Computed values

* ordered BeSn0.5Si0.5P2 in I-4, tetragonal: the study of doping limits (r2SCAN, against HSE06's band edges) p-type pinning energy relative to the VBM -0.05 eV, n-type pinning energy below the CBM 0.00 eV
* ordered CdSn0.5Si0.5P2 in I-4, tetragonal: the study of doping limits (r2SCAN+rVV10, against HSE06's band edges) p-type pinning energy relative to the VBM 0.30 eV, n-type pinning energy below the CBM 0.342 eV
* Ga2AlAsTe3 in Cc: the study of doping limits (r2SCAN+rVV10, against HSE06's band edges) p-type pinning energy relative to the VBM -0.16 eV, n-type pinning energy below the CBM 0.464 eV
* InZn2AgTe4 in I-4, tetragonal: the study of doping limits (r2SCAN, against HSE06's band edges) p-type pinning energy relative to the VBM 0.23 eV, n-type pinning energy below the CBM 0.172 eV
* MgBaTe2 in Pnma, orthorhombic: the study of doping limits (r2SCAN, against HSE06's band edges) p-type pinning energy relative to the VBM -0.08 eV
* ordered Ga1.5Al0.5O3 in Cm, monoclinic: the study of doping limits (r2SCAN, against HSE06's band edges) p-type pinning energy relative to the VBM 0.84 eV, n-type pinning energy below the CBM -0.31 eV
* AgHg2InSe4 in I-42m: the study of doping limits (r2SCAN, against HSE06's band edges) p-type pinning energy relative to the VBM 0.35 eV, n-type pinning energy below the CBM -0.70 eV
* ordered Mg0.75Zn0.25S in Pmn21, orthorhombic: the study of doping limits (r2SCAN+rVV10, against HSE06's band edges) p-type pinning energy relative to the VBM 0.32 eV, n-type pinning energy below the CBM 0.29 eV
* Sc4Ba3O9 in R-3, rhombohedral: the study of doping limits (r2SCAN, against HSE06's band edges) p-type pinning energy relative to the VBM 0.87 eV, n-type pinning energy below the CBM 0.28 eV
* Zr3WN6 in Cmc21: the study of doping limits (r2SCAN, against HSE06's band edges) p-type pinning energy relative to the VBM 1.14 eV, n-type pinning energy below the CBM -0.16 eV
* GeSeS in I212121, orthorhombic: the study of doping limits (r2SCAN, against HSE06's band edges) p-type pinning energy relative to the VBM 0.16 eV, n-type pinning energy below the CBM 0.24 eV
* Zn2SrRb2O4 in C2/m, monoclinic: the study of doping limits (r2SCAN, against HSE06's band edges) p-type pinning energy relative to the VBM 0.80 eV, n-type pinning energy below the CBM -0.06 eV
* sulvanite Cu3NbS4 in P-43m: the study of doping limits (r2SCAN, against HSE06's band edges) p-type pinning energy relative to the VBM -0.15 eV, n-type pinning energy below the CBM 0.64 eV
* InHgCuTe3 in I-42d, tetragonal: the study of doping limits (r2SCAN, against HSE06's band edges) p-type pinning energy relative to the VBM 0.03 eV, n-type pinning energy below the CBM 0.01 eV
* Ba3Ga3NbSi2O14 (barium niobium gallium silicate) in P321, trigonal: the study of doping limits (r2SCAN, against HSE06's band edges) p-type pinning energy relative to the VBM 1.88 eV
* ilmenite-type ZnGeO3 in R-3: the study of doping limits (r2SCAN, against HSE06's band edges) p-type pinning energy relative to the VBM 1.81 eV